## bare TiN(100), tricarbonyl(trimethylenemethane)ruthenium adsorbed on a full inhibitor layer of benzenethiol (bound by PhSH → C6H5S* + ½ H2; 2.8 per nm²), 1.78 nm² cell, gas at 10 Pa
transition-state theory on rev-vdW-DF2//r²SCAN+rVV10 results
remark: not checked against measurements; its electronic state is in doubt; with estimated vibrations
log10 of the equilibrium site occupancy (fraction of sites) by the intact molecule at 250 °C, neglecting reactions: -10.2

## amorphous Al<sub>2</sub>O<sub>3</sub> with 7.2 OH/nm², MoOF4 adsorbed on a full inhibitor layer of (dimethylamino)trimethylsilane (bound by SiMe3(NMe2) + H* → SiC3H9* + C2H7N; 2.7 per nm²), less one molecule per cell,, 1.11 nm² cell, gas at 10 Pa
transition-state theory on rev-vdW-DF2//r²SCAN+rVV10 results
remark: not checked against measurements; one patch of a glass that a learned potential made; the slab has a lower form; with estimated vibrations
log10 of the equilibrium site occupancy (fraction of sites) by the intact molecule at 400 °C, neglecting reactions: -4.5

## amorphous SiO<sub>2</sub> with 4.1 OH/nm², tetrakis(tert-butoxo)hafnium adsorbed on a full inhibitor layer of trimethoxy(propyl)silane (bound by Si(nPr)(OMe)3 + H* → SiC5H13O2* + CH4O; 2.8 per nm²), less one molecule per cell,, 1.45 nm² cell, gas at 10 Pa
transition-state theory on optB88-vdW//r²SCAN+rVV10 results
remark: not checked against measurements; crowded by its periodic images; one patch of a glass that a learned potential made; the slab has a lower form; with estimated vibrations
log10 of the equilibrium site occupancy (fraction of sites) by the intact molecule at 250 °C, neglecting reactions: -4.3

## a-Si<sub>3</sub>N<sub>4</sub> with an areal density of 4.3 per nm² for NH<sub>2</sub> and 4.3 per nm² for NH, PH3 adsorbed, 1.16 nm² cell, gas at 10 Pa
transition-state theory on r²SCAN+rVV10 results
remark: not checked against measurements; one patch of a glass that a learned potential made; the slab has a lower form
log10 of the equilibrium site occupancy (fraction of sites) by the intact molecule at 250 °C, neglecting reactions: -8.2

## Ru (0001), bare, butanethiol adsorbed, 1.01 nm² cell, gas at 10 Pa
transition-state theory on optB88-vdW//r²SCAN+rVV10 results
remark: not checked against measurements
log10 of the equilibrium site occupancy (fraction of sites) by the intact molecule at 250 °C, neglecting reactions: 0.0

## Cu (111), bare, HfCl4 adsorbed on a full inhibitor layer of 1-hexyne (bound by BuCCH → C6H9* + ½ H2; 6.1 per nm²), less one molecule per cell,, 1.48 nm² cell, gas at 10 Pa
transition-state theory on r²SCAN+rVV10 results
remark: not checked against measurements; the adsorbed precursor has a lower state, perhaps behind a barrier; with estimated vibrations
log10 of the equilibrium site occupancy (fraction of sites) by the intact molecule at 250 °C, neglecting reactions: -8.2

## amorphous HfO<sub>2</sub> with 6.7 OH/nm², HfCl4 adsorbed on a full inhibitor layer of bis(dimethylamino)dimethylsilane (bound by SiMe2(NMe2)2 + H* → SiC4H12N* + C2H7N; 1.7 per nm²), 1.19 nm² cell, gas at 10 Pa
transition-state theory on ωB97M-V//r²SCAN+rVV10 results
remark: not checked against measurements; one patch of a glass that a learned potential made; with estimated vibrations
log10 of the equilibrium site occupancy (fraction of sites) by the intact molecule at 250 °C, neglecting reactions: 0.0

## W (110), bare, HfI4 adsorbed on a full inhibitor layer of (dimethylamino)trimethylsilane (bound by SiMe3(NMe2) → SiC5H14N* + ½ H2; 2.0 per nm²), less one molecule per cell,, 1.48 nm² cell, gas at 10 Pa
transition-state theory on r²SCAN+rVV10 results
remark: not checked against measurements; with estimated vibrations
log10 of the equilibrium site occupancy (fraction of sites) by the intact molecule at 250 °C, neglecting reactions: 0.0

## Mo (110), bare, Mo(C6H6)2 adsorbed on a full inhibitor layer of aniline (bound by aniline → C6H6N* + ½ H2; 2.6 per nm²), less one molecule per cell,, 1.54 nm² cell, gas at 10 Pa
transition-state theory on optB88-vdW//r²SCAN+rVV10 results
remark: not checked against measurements; a structure isn't fully relaxed; with estimated vibrations
log10 of the equilibrium site occupancy (fraction of sites) by the intact molecule at 250 °C, neglecting reactions: -0.5